compound & symmetry & system & method & remark & result \\
\hline
monoclinic titanium vanadium tin sulfide (TiVSn2S8) & C2/m & neutral Sn(i) center, 24 atoms per supercell, pure elements as reference & SevenNet-0 (machine-learned potential) & - & energy of formation -0.2 eV \\
trigonal Ru-Cu-Rh-Pt compound Ru20CuRh11Pt8 & P3m1 & - & HISS & - & density of states within about 0.4 eV of the Fermi energy 0.854 states/eV per atom \\
tetragonal Mg-Sc-Ni compound MgScNi (101) & P4/mmm & film thickness 9.1 Å & HSE & - & computed energy band gap 0.0 eV \\
cubic strontium titanium osmium oxide (Sr2TiOsO6) & Fm-3m & N(O) center, on 1 of 18 sublattice sites & GGA-PBEsol & - & substitution energy E_sub 2.9 eV \\
Sr2Pt4CuAl3 & P-4m2 & Zn substituting for Al (4-fold site), 1 in 12 & DFT-LDA & - & density of states within about 0.4 eV of the Fermi energy 0.433 states/eV per atom \\
monoclinic AsSb5 & Cm & - & rev-vdW-DF2 & - & volume per atom 31 Å³ per atom \\
cubic GaMo4S8 & - & - & HSE & doubtful: the cells may differ in a second way, such as a distortion that only some of them made, so their differences needn't come from the stated change & density of states within about 0.4 eV of the Fermi energy 0.319 states/eV per atom \\
InAlSe2 & I4/mcm & (100) surface, 4.1 Å film & HSE12 & doubtful: this k-mesh is coarse for a metal & ionization potential 5.9 eV \\
CsAuTeSe2 & C2/c & (001) surface, 7.3 Å film & PBEsol+D3 & - & ionization potential 4.5 eV \\
tetragonal tin germanide (SnGe5) & P-4m2 & P(Ge) center (site 3 of 6), on 1 of 20 sublattice sites & r2SCAN+rVV10 & - & substitution energy E_sub 0.6 eV \\
orthorhombic titanium chromium nitride (Ti3Cr2N5) & Immm & - & MS-PBEl & - & density of states within about 0.2 eV of the Fermi energy 0.317 states/eV per atom; electron spin polarization in an energy window around E_F -33.88 %; max. atomic spin moment m_s 2.423 μB \\
hexagonal Yb-Zn-Sn compound YbZnSn & P63mc & - & GGA-PBEsol & doubtful & density of states within about 0.2 eV of the Fermi energy 2.052 states/eV per atom \\
Fe2Co3 & P-6m2 & Ir substituting for Co (site 4 of 4), 16.7% Ir & OFR2 & - & density of states within about 0.4 eV of the Fermi energy 1.149 states/eV per atom; electron spin polarization in an energy window around E_F -49.63 %; net spin magnetization integrated over the cell 18.98 μB; max. atomic spin moment m_s 2.641 μB \\
monoclinic AuLa2P2O (110) & C2/m & film thickness 8.0 Å & r²SCAN & - & average nearest-neighbor distance 2.328 angstrom; extent of the slab's atomic coordinates along the surface normal 6.622 angstrom; shortest interatomic distance 2.176 angstrom \\
monoclinic cesium potassium oxide (CsKO) & C2/m & (001)-oriented surface, film thickness 6.8 Å & r²SCAN & - & computed energy band gap 1.0 eV \\
tetragonal Fe-Pd-Ni compound Fe2PdNi (100) & I4/mmm & film thickness 7.2 Å & GGA-PBEsol & - & density of states within about 0.2 eV of the Fermi energy 1.020 states/eV per atom; electron spin polarization in an energy window around E_F -65.58 %; max. atomic spin moment m_s 3.032 μB \\
hexagonal La-Rh-In compound La3Rh2In3 & P-62m & - & GGA-PBEsol & - & elastic stiffness c33 93.92 GPa; elastic stiffness c44 36.62 GPa; Poisson's ratio ν_H in the Hill approximation 0.341; longitudinal wave velocity of the polycrystalline aggregate 3.693 km s⁻¹; aggregate shear-wave velocity V_S 1.816 km s⁻¹; Θ_D (elastic) 208.5 K \\
trigonal Co-Ni-Cu compound Co6NiCu3 & P3m1 & - & EAM (force field) & - & bulk elastic modulus 156 GPa \\
MgPt5P & P4/mmm & Cl substituting for P, 1 in 4 & r²SCAN & - & density of states within about 0.4 eV of the Fermi energy 0.417 states/eV per atom \\
Ba2CdZnO2S2 & P3m1 & (11-20) surface, 6.1 Å film & PBEsol+D3(BJ) & - & conduction band minimum below the vacuum level 1.8 eV \\
Ga8P3As2Sb3 & P3m1 & neutral Ga vacancy (next to 4 P), 48-atom cell, from the pure elements & PBEsol+D3 & doubtful: it includes the strain energy of another functional's geometry & energy of formation 4.0 eV \\
Y7Ni2Te2 & Imm2 & - & AM05 & - & density of states within about 0.4 eV of the Fermi energy 0.926 states/eV per atom \\
tetragonal Co-Ga-Al compound CoGa4Al & I4/mcm & neutral Ga(Al) center, 24 atoms per supercell, pure elements as reference & HSE & doubtful: it includes the strain energy of another functional's geometry & energy of formation 0.2 eV \\
orthorhombic Sc-Ru-Al compound Sc2Ru3Al (010) & Cmmm & film thickness 6.6 Å & PBEsol+SOC & - & computed energy band gap 0.0 eV \\